Calculated properties

We ran MGGAC on LiScPdSn (F-43m) and found that its electron band mass is 0.83 m_e.
We ran rVV10 on Re2SSe3 (P-1) and found that its electron band mass is 0.75 m_e.
When BaPbCl4 (P4/mmm) is calculated with rSCAN, the electron band mass is 0.46 m_e.
We ran revTPSS on Mg6Se2STe3 (P31m) and found that its electron band mass is 0.22 m_e.
We ran r2SCAN+D3(BJ) on a two-dimensional structure of Na2ZrCl6 (R-3) (4 monolayers) (remark: doubtful) and found that its electron band mass is 2.63 m_e.
When Sc4SiGeO10 (I-4m2) is calculated with mBJ, the electron band mass is 0.87 m_e.
We ran optB88-vdW on Tl2PdClBr3 (Amm2) and found that its electron band mass is 0.68 m_e.
We ran HSE06+D3 on SiBiTe3 (P-31m) and found that its electron band mass is 0.25 m_e.
When SrZn2F6 (P-31m) is calculated with DFT-PBEsol, the electron band mass is 0.53 m_e.
We ran DFT (LDA) on ordered Rb0.8K0.2H (R-3m) (remark: doubtful) and found that its electron band mass is 0.46 m_e.
When a two-dimensional structure of Ga2SnI6 (R3) (1 monolayer) is calculated with HISS, the electron band mass is 0.67 m_e.
We ran WC on Li2SiTeSe2 (Cmc21) and found that its electron band mass is 0.51 m_e.